Q: What does r²SCAN give for ordered In₀.₇₅Ga₀.₂₅Te₀.₇₅Se₀.₂₅ in Immm, no. 71 (+1.6% strain applied along the [100] axis)?
A: The longest distance from Te to its first shell of neighbours is 3.132 Å and the mean transverse strain is -0.322 %.

Task: estimate the GGA-PBEsol result for Hg₂ZnTe₃ in C2, no. 5 (-1% (100) biaxial strain).
Answer: longest distance from Te to its first shell of neighbours 3.057 Å and strain normal to the (100) plane 0.856 %

Task: estimate the GGA-PBEsol result for Te2V2O9 in Fdd2 (+1.5% biaxial strain in the (001) plane).
Answer: longest distance from Te to its first shell of neighbours 1.943 Å and strain normal to the (001) plane -0.643 %

Q: What does rVV10 give for ordered Sn₀.₂₅Ge₀.₇₅Te₀.₂₅Se₀.₇₅ in Pm, no. 6 (+2.4% (001) biaxial strain)?
A: The longest distance from Te to its first shell of neighbours is 2.855 Å.

Task: estimate the GGA-PBEsol result for MgZn₂SeTe₂ in Imm2, no. 44.
Answer: longest distance from Te to its first shell of neighbours 2.757 Å

Q: What does PBE+D3(BJ) give for BiSbSeTe2 in C2/m (+3% biaxial strain in the (100) plane)?
A: The longest distance from Te to its first shell of neighbours is 3.104 Å and the strain normal to the (100) plane is -3.295 %.

Q: What does GGA-PBEsol give for Cd₃SeTe₂ in C2, no. 5 (-1.5% (001) biaxial strain)?
A: The longest distance from Te to its first shell of neighbours is 2.826 Å and the strain normal to the (001) plane is 1.662 %.

Q: What does GGA-PBEsol give for Ge2Bi2Te5 in Cm (-1% uniaxial strain along [010])?
A: The longest distance from Te to its first shell of neighbours is 3.271 Å and the mean transverse strain is 0.075 %.